Calculated properties

Ba₂BiAlTe₃Se₂ [Cmc2₁, No. 36] was studied in Meep, on r2SCAN with the gap of HSE06, where its wire-grid extinction ratio at 248 nm equals 32.1 dB and its wire-grid transmittance at 248 nm equals 44 %.

Cd₂GeAs₄ [Pnma, No. 62] was studied in r2SCAN+rVV10, where its energy of formation equals -0.13 eV per atom.

Be₆BC₂ [Immm, No. 71] was studied in DFT-r2SCAN, where its volume equals 7.1 Å³ per atom.

CoNi4Si10 [I4/m] was studied in DFT-r2SCAN, where its energy of formation equals -0.39 eV per atom.

Within DFT-r2SCAN, the RuTeSe (110) surface [P2₁3, No. 198] is found to have a surface energy of 1.19 J/m².

Within DFT-r2SCAN, cubic Zr₂C (spin-orbit: if heavy) is found to have a phonon-limited resistivity at 300 K along the best direction in r2SCAN, with any correction for spin-orbit coupling of 20.63 μΩ cm, a ratio of the highest to the lowest resistivity by direction in r2SCAN, with any correction for spin-orbit coupling of 1.00, a phonon-limited resistivity at 77 K by Ziman's formula of 2.12 μΩ cm, a rise of the phonon-limited resistivity with temperature at 300 K in r2SCAN, with any correction for spin-orbit coupling of 0.420 % per K, a Drude lifetime of the electrons at 300 K in r2SCAN, with any correction for spin-orbit coupling of 27.1 fs and a plasma energy in r2SCAN, with any correction for spin-orbit coupling of 2.96 eV.

ZnSeO₃ [Pnma, No. 62] was studied in the Bethe-Salpeter equation (on r2SCAN's bands), where its binding energy of the lowest singlet exciton by the Bethe-Salpeter equation equals 0.668 eV, its height of the first bright exciton above the lowest singlet equals 119 meV, its separation of the lowest singlet from the first that isn't dark equals 119 meV and its height of the lowest singlet exciton above the lowest triplet equals 531.8 meV.

GdAu3O6 [R-3] was studied in DFT-r2SCAN, where its density equals 10.69 g/cm³ and its cohesive energy equals 4.15 eV/atom.

HfZrO4 [P4/nbm] was studied in DFT-r2SCAN, where its energy of formation equals -3.73 eV per atom.

Within DFT-r2SCAN, PbMgS₂ [R3̄m, No. 166] is found to have a net moment of 0.00 μB per atom.

Within HSE06, with a whole hole, barite (BaSO₄) (element: O, hole: whole) is found to have a first inflection of the O K edge in HSE06 of 534.7 eV, a first peak of the O K edge in HSE06 of 537.2 eV, a cross-section at the first peak of the O K edge in HSE06 of 1.895 Mb and a tallest peak of the O K edge in HSE06 of 537.2 eV.

Within r2SCAN+U, NiPd₃O₄ [Pnnm, No. 58] is found to have a density of 7.59 g/cm³ and an energy above competing phases of 32 meV/atom.

Within G₀W₀@r2SCAN, BaSrBiZnO6 [F-43m] is found to have a narrowing of the bands at the Fermi level by G0W0 from r2SCAN of 0.00 %, an occupied bandwidth by G0W0 from r2SCAN of 5.82 eV and a quasiparticle weight Z at the Fermi level by G0W0 from r2SCAN of 0.53.

MgSn₂S₄ [Fd3̄m, No. 227] was studied in r2SCAN+rVV10, where its contrast of the reflectance between polarisations at 555 nm equals 0 points.

Within DFT-r2SCAN, Cu15Zn8GeS24 [P3m1] is found to have a volume of 18.1 Å³ per atom.

Within DFT-r2SCAN, Ba₂Pd [I4₁/amd, No. 141] is found to have a ratio of the second-greatest to the greatest of the three principal plasma energies of 0.88, a share of sunlight that a flat surface absorbs of 51 %, a transmittance of daylight through a film 10 nm thick of 51 %, a plasmonic quality −ε1/ε2 at 633 nm of 0.41, a reflectance at 633 nm of 48 % and a contrast of the reflectance between polarisations at 633 nm of 17 points.

Within the bands' velocities (r2SCAN, with PBEsol's spin-orbit correction), MgHf₃B₈ [P6/mmm, No. 191] (spin-orbit: if heavy) is found to have a plasma energy in r2SCAN, with any correction for spin-orbit coupling of 2.92 eV.

Within DFT-r2SCAN, PbHfO₃ [I4/m, No. 87] is found to have a density of 8.46 g/cm³ and a cohesive energy of 6.23 eV/atom.

Within r2SCAN+rVV10, MgZnGe₂As₄ [I4̄, No. 82] is found to have a bulk modulus of 66 GPa.

Within DFT-r2SCAN, Sc2SeS [R3m] is found to have a density of 4.39 g/cm³, an energy above competing phases of 39 meV/atom, a cohesive energy of 5.36 eV/atom and a states at Fermi level of 0.14 per eV per atom.

YCuO2 [P2/c] was studied in DFT-r2SCAN, where its bulk modulus equals 129 GPa.

Within DFT-r2SCAN, YScFe4 [F-43m] is found to have a density of 6.33 g/cm³, an energy above competing phases of 44 meV/atom, a cohesive energy of 4.51 eV/atom and a states at Fermi level of 1.05 per eV per atom.

Within r2SCANh, Sr2LaGaV2O9 [C2] (remark: the magnetic order is undecided) is found to have a net moment of 0.13 μB per atom.

Cd₂Ge₂Te₃Se [R3m, No. 160] was studied in MPB, on r2SCAN+rVV10 with the gap of HSE06, where its least pitch of two waveguides at 1550 nm equals 746 nm.